ωB97M-V//r2SCAN+rVV10 with a CCSD(T) cluster correction gives the reaction GeH4(g) + H* → GeH3* + H2(g) (exchange with a surface group; the molecule's Ge atom gives one of its own H atoms to the leaving group, and takes the surface's) at a surface Si atom that is rebonded to a step on hydrogen-passivated silicon (001) 2×1 surface having SB steps with rebonded edge atoms (slab model with a 4.73 nm² lateral cell) (remark: not checked against measurements) an energy of adsorption before reaction, with negative values for bound states of -0.27 eV, an energy of reaction between isolated reactants and isolated products of -0.28 eV, a reaction energy from separated reactants to adsorbed products, before desorption of -0.29 eV and an energy cost of desorbing the gaseous product from the surface of 0.00 eV. RPBE//r2SCAN+rVV10 gives the reaction O-HfCl3* + MeNH2 → O-HfCl2(NHMe)* + HCl (co-reactant's ligand exchange; following O-H* + HfCl4 → O-HfCl3* + HCl; the grafted Hf is bonded to one O and one OH of the surface) on low-cristobalite SiO2(101) with 4.9 single silanol groups per square nanometre (slab model with a 1.63 nm² lateral cell) (remark: not checked against measurements) an energy of adsorption before reaction, with negative values for bound states of -0.69 eV, an energy of reaction between isolated reactants and isolated products of 0.82 eV, an E_rxn at the most stable site found (separated products vs. separated reactants) of 0.90 eV, a reaction energy from separated reactants to adsorbed products, before desorption of 0.87 eV and an energy cost of desorbing the gaseous product from the surface of -0.04 eV.